DFT results

an O vacancy with 2 Y substituting for 2 adjacent Hf near the monoclinic HfO2(001)/amorphous SiO2 interface (z = 0.2 Å into m-HfO2, with z = 0 at interface 1) was studied in HSE06 (remark: one site in one model; a metastable level; the defect moves or rebonds away from this site; involves a charge at which the stack's own anions bond to each other; this method missed its lab check), where its (+2/+1) charge transition level above the VBM of monoclinic HfO2 equals 1.69 eV.